Simulation summary

When interstitial Fe in MgCdGe$_2$As$_4$ in I$\bar{4}$ is calculated with the study of a defect (r²SCAN+rVV10, against HSE06's band edges), the defect's formation energy in mid-gap, under the growth that favours it is 2.26 eV and the interstitial's formation energy in mid-gap, from its element is 1.88 eV.
We ran the study of a defect (r²SCAN+rVV10, against HSE06's band edges) on interstitial H in Sb2SiTe4 in R-3m and found that its defect's formation energy in mid-gap, under the growth that favours it is 1.22 eV.
We ran the study of a defect (r²SCAN+rVV10, against HSE06's band edges) on a Hg self-interstitial in MgHgSeS in R3m and found that its defect's formation energy in mid-gap, under the growth that favours it is 1.47 eV and its interstitial's formation energy in mid-gap, from its element is 1.47 eV.
When a Si self-interstitial in Ag$_6$SiO$_4$(SO$_4$) in I4$_1$/amd is calculated with the study of a defect (r²SCAN, against HSE06's band edges), the defect's formation energy in mid-gap, under the growth that favours it is 7.49 eV and the interstitial's formation energy in mid-gap, from its element is -0.61 eV.
We ran the study of a defect (r²SCAN+rVV10, against HSE06's band edges) on interstitial Al in Te-I and found that its defect's formation energy in mid-gap, under the growth that favours it is 2.34 eV and its interstitial's formation energy in mid-gap, from its element is 1.00 eV.
We ran the study of a defect (r²SCAN+rVV10, against HSE06's band edges, with one trapped carrier's self-interaction removed) on Ge on As's site in CdAs2O6 in P-31m and found that its defect's formation energy in mid-gap, under the growth that favours it is 1.16 eV.
We ran the study of a defect (r²SCAN+rVV10, against HSE06's band edges) on a Sb-on-Se substitution in W$_3$MoSe$_8$ in P$\bar{6}$m2 and found that its defect's formation energy in mid-gap, under the growth that favours it is 0.66 eV.
We ran the study of a defect (r²SCAN, against HSE06's band edges) on interstitial Se in Ag$_3$Sn$_2$Ge$_3$P$_6$ in I$\bar{4}$3m and found that its defect's formation energy in mid-gap, under the growth that favours it is 1.35 eV and its interstitial's formation energy in mid-gap, from its element is 0.58 eV.
We ran the study of a defect (r²SCAN, against HSE06's band edges) on N on O's site in Ga2Ti2O7 in P21/c and found that its defect's formation energy in mid-gap, under the growth that favours it is 2.67 eV.
We ran the study of a defect (r²SCAN+rVV10, against HSE06's band edges, with one trapped carrier's self-interaction removed) on Cu on Cd's site in Cd4BeTe5 in I-4 and found that its defect's formation energy in mid-gap, under the growth that favours it is 0.10 eV and its defect's formation energy in mid-gap on its cheapest site, under the growth that favours it is 0.10 eV.
We ran the study of a defect (r²SCAN+rVV10, against HSE06's band edges) on a Li-on-Mg substitution in MgSnAsP in I2$_1$2$_1$2$_1$ and found that its defect's formation energy in mid-gap, under the growth that favours it is 0.80 eV.
We ran the study of a defect (r²SCAN+rVV10, against HSE06's band edges, with one trapped carrier's self-interaction removed) on a K-on-Zn substitution in CdZn$_2$Se$_3$ in Cc and found that its defect's formation energy in mid-gap, under the growth that favours it is 1.86 eV.
When interstitial P in SnSi2O6 in C2/c is calculated with the study of a defect (r²SCAN, against HSE06's band edges), the defect's formation energy in mid-gap, under the growth that favours it is 4.70 eV and the interstitial's formation energy in mid-gap, from its element is 2.95 eV.
We ran the study of a defect (r²SCAN+rVV10, against HSE06's band edges) on interstitial Li in In$_3$AlAs$_4$ in P$\bar{4}$3m and found that its defect's formation energy in mid-gap, under the growth that favours it is -0.06 eV and its interstitial's formation energy in mid-gap, from its element is -0.98 eV.
When interstitial C in delta′-SrSiO3 in P21/c is calculated with the study of a defect (r²SCAN, against HSE06's band edges), the defect's formation energy in mid-gap, under the growth that favours it is 5.18 eV and the interstitial's formation energy in mid-gap, from its element is 5.18 eV.
When interstitial Li in La$_3$InO$_6$ in Cmc2$_1$ is calculated with the study of a defect (r²SCAN, against HSE06's band edges, with one trapped carrier's self-interaction removed), the defect's formation energy in mid-gap, under the growth that favours it is 0.00 eV and the interstitial's formation energy in mid-gap, from its element is -1.42 eV.
We ran the study of a defect (r²SCAN, against HSE06's band edges) on a Mn-on-Si substitution in 2H-SiC in P6$_3$mc and found that its defect's formation energy in mid-gap, under the growth that favours it is 2.59 eV.
When Cu on Zn's site in ilmenite-type ZnTiO3 in R-3 is calculated with the study of a defect (r²SCAN, against HSE06's band edges), the defect's formation energy in mid-gap, under the growth that favours it is 0.50 eV.
When interstitial Be in CuHg$_2$AlSe$_4$ in I$\bar{4}$ is calculated with the study of a defect (r²SCAN, against HSE06's band edges), the defect's formation energy in mid-gap, under the growth that favours it is 1.25 eV and the interstitial's formation energy in mid-gap, from its element is -0.10 eV.
We ran the study of a defect (r²SCAN, against HSE06's band edges) on a Sc self-interstitial in YScO$_3$ in Ibca and found that its defect's formation energy in mid-gap, under the growth that favours it is -1.04 eV and its interstitial's formation energy in mid-gap, from its element is -1.04 eV.
When Hg on Ga's site in wurtzite GaN in P63mc is calculated with the study of a defect (r²SCAN, against HSE06's band edges), the defect's formation energy in mid-gap, under the growth that favours it is 4.82 eV.
We ran the study of a defect (r²SCAN+rVV10, against HSE06's band edges) on interstitial Co in BiInTe$_3$ in P2$_1$/m and found that its defect's formation energy in mid-gap, under the growth that favours it is 1.04 eV and its interstitial's formation energy in mid-gap, from its element is 1.02 eV.
When a P-on-S substitution in KNaS$_3$ in Cmc2$_1$ is calculated with the study of a defect (r²SCAN+rVV10, against HSE06's band edges), the defect's formation energy in mid-gap, under the growth that favours it is 2.23 eV.
When a Mg-on-Ge substitution in pyrite-type GeN$_2$ is calculated with the study of a defect (r²SCAN, against HSE06's band edges, with one trapped carrier's self-interaction removed), the defect's formation energy in mid-gap, under the growth that favours it is -0.23 eV.